First-principles data

With HSE06, we obtain for In7P3AsSb3 (Cm) a computed energy separation between the highest filled and lowest empty states of 0.119 eV.

With PET-OMat-S (machine-learned potential), we obtain for the neutral B interstitial in tetragonal MnFe3N4 (I-42m) (32-atom cell, from the pure elements) a defect formation enthalpy ΔHf of 1.2 eV.